Computed values

crystal, space group, case, experiment, functional, remark, result
ordered W0.5Mo0.5O3, P4mm, "Nb(Mo), site fraction 1/4", -, WC, -, computed largest eigenvalue gap in the neighborhood of the Fermi level 0.394 eV; computed energy gap between occupied and unoccupied states 0.000 eV
In2AlP2Sb, Imm2, "V(In)^0 (next to 4 P), supercell size: 30 atoms", -, HSE06, -, computed largest eigenvalue gap in the neighborhood of the Fermi level 0.828 eV; computed energy gap between occupied and unoccupied states 0.000 eV; largest atomic spin magnetic moment 0.149 Bohr magnetons
InSe, -, "Ga(In) in a sheet, site fraction 1/16", -, PBE0@PBE, -, computed largest eigenvalue gap in the neighborhood of the Fermi level 3.015 eV; computed energy gap between occupied and unoccupied states 3.015 eV
antiperovskite Na3OCl, -, -, -, r²SCAN, -, computed largest eigenvalue gap in the neighborhood of the Fermi level 2.723 eV; computed energy gap between occupied and unoccupied states 2.723 eV
ordered Sn0.125Si0.375Ge0.5, C2, "B(Si) (site 3 of 3), site fraction 1/12", -, PBEsol, -, computed largest eigenvalue gap in the neighborhood of the Fermi level 0.229 eV; computed energy gap between occupied and unoccupied states 0.000 eV
ordered Ge0.5Si0.5O2, C222_1, "Sb(Si), site fraction 1/4", -, r²SCAN+D3(BJ), -, computed largest eigenvalue gap in the neighborhood of the Fermi level 2.192 eV; computed energy gap between occupied and unoccupied states 1.036 eV
ordered AlAs0.5P0.5, P3m1, "P(As)^0 (site 2 of 3), supercell size: 48 atoms", -, HSE06@PBE, -, computed largest eigenvalue gap in the neighborhood of the Fermi level 1.917 eV; computed energy gap between occupied and unoccupied states 1.917 eV
ordered W0.25Mo0.75Te2, Imm2, -, -, GLLB-SC, -, computed largest eigenvalue gap in the neighborhood of the Fermi level 1.127 eV; computed energy gap between occupied and unoccupied states 1.127 eV
ScInO3, R3c, -, -, PBE, -, computed largest eigenvalue gap in the neighborhood of the Fermi level 2.923 eV; computed energy gap between occupied and unoccupied states 2.923 eV
PbBr2, P3m1, "Pb(i)^0, supercell size: 36 atoms", undoped PbBr2 (Pnma): band gap = 4.23 eV (from exciton spectrum), HSE03, -, computed largest eigenvalue gap in the neighborhood of the Fermi level 1.888 eV; computed energy gap between occupied and unoccupied states 1.095 eV
In6PAs4Sb, R3, -, -, mBJ, -, computed largest eigenvalue gap in the neighborhood of the Fermi level 0.460 eV; computed energy gap between occupied and unoccupied states 0.460 eV
SnGeSi2O8, C2, "Fe substituting for Ge, 1 in 4", -, PBE0, -, computed largest eigenvalue gap in the neighborhood of the Fermi level 3.086 eV; computed energy gap between occupied and unoccupied states 3.086 eV; total spin moment per cell 4 Bohr magnetons; largest atomic spin magnetic moment 3.089 Bohr magnetons
ScB3O6, C2, "Pb(Sc), site fraction 1/4", -, HSE06, -, computed largest eigenvalue gap in the neighborhood of the Fermi level 3.744 eV; computed energy gap between occupied and unoccupied states 1.185 eV; total spin moment per cell 1 Bohr magnetons; largest atomic spin magnetic moment 0.173 Bohr magnetons
c-Si, -, "V(Si)^0, supercell size: 32 atoms", "undoped Si (diamond structure, Fd-3m): band gap = 1.12 eV", SCC-DFTB (tight binding), -, computed largest eigenvalue gap in the neighborhood of the Fermi level 0.995 eV; computed energy gap between occupied and unoccupied states 0.000 eV
Zr3GeO8, I-42m, "V(Zr)^0 (4-fold site), supercell size: 24 atoms", -, PBE, -, computed largest eigenvalue gap in the neighborhood of the Fermi level 3.503 eV; computed energy gap between occupied and unoccupied states 0.099 eV
ordered AlSeCl0.5Br0.5, Pmm2, biaxially strained by -1.2% in the ordered crystal's own (001) plane, -, HSE06, -, computed largest eigenvalue gap in the neighborhood of the Fermi level 1.872 eV; computed energy gap between occupied and unoccupied states 1.872 eV
InAlN2, P3m1, "Ge substituting for Al (site 1 of 3), 1 in 9", "Al0.5In0.5N (alloy, wurtzite, P63mc): optical gap = 2.56 eV (film, sputtered on sapphire, degenerate n-type 10^20-10^21 cm-3, Burstein-Moss shifted)", LDA, -, computed largest eigenvalue gap in the neighborhood of the Fermi level 0.288 eV; computed energy gap between occupied and unoccupied states 0.000 eV
Al3PAsSb, P3m1, "neutral O interstitial, 24-atom cell", -, TPSS, -, computed largest eigenvalue gap in the neighborhood of the Fermi level 0.390 eV; computed energy gap between occupied and unoccupied states 0.390 eV
ordered CdSe0.75S0.25, P-43m, "Cl(S), site fraction 1/4", -, PBE, -, computed largest eigenvalue gap in the neighborhood of the Fermi level 0.550 eV; computed energy gap between occupied and unoccupied states 0.000 eV
ordered MgSe0.25Te0.75, Cm, "V(Se)^0, supercell size: 32 atoms", -, HSE06@PBE, doubtful, computed largest eigenvalue gap in the neighborhood of the Fermi level 1.824 eV
ordered InGa0.5Al0.5O3, P1, -, -, HSE06@PBE, -, computed largest eigenvalue gap in the neighborhood of the Fermi level 2.992 eV; computed energy gap between occupied and unoccupied states 2.992 eV
Ga2AlP3, C222, -, -, PBE, -, computed largest eigenvalue gap in the neighborhood of the Fermi level 1.636 eV; computed energy gap between occupied and unoccupied states 1.636 eV
LiAg3I4, P-43m, "Zn(Li), site fraction 1/4", -, PBE, "doubtful: the moment doesn't fit the electron count, so bands are partly filled on this k-mesh", computed largest eigenvalue gap in the neighborhood of the Fermi level 1.490 eV; computed energy gap between occupied and unoccupied states 0.000 eV
SnSi5C6, Cm, "V(Si)^0 (site 1 of 5), supercell size: 36 atoms", -, r²SCAN, -, computed largest eigenvalue gap in the neighborhood of the Fermi level 0.765 eV; computed energy gap between occupied and unoccupied states 0.019 eV